According to RPBE//r2SCAN+rVV10, the reaction O-H* + B(OEt)3 → O-B(OEt)2* + EtOH (first ligand exchange) on low-cristobalite SiO2(101) with 4.9 single silanol groups per square nanometre (1.63 nm² cell) (remark: r2SCAN+rVV10 missed its lab check on barriers; a higher saddle may lie on the way) has an activation barrier (from the adsorbed state) of 1.42 eV, a transition-state energy (relative to the separated reactants) of 1.54 eV, a reverse barrier (from the adsorbed products) of 0.95 eV and an overall barrier (largest rise from any state to a later one, desorption included) of 1.54 eV.